Formula  Symmetry  Functional  Conduction-electron mean free path at 300 K calculated with r2SCAN plus any correction for spin-orbit interaction [nm]  r2SCAN electron-phonon resistivity at 300 K, SOC-corrected where applicable [μΩ cm]
Cu8As  I4/mmm  phonons alone in r2SCAN, at 300 K  11.1  9.66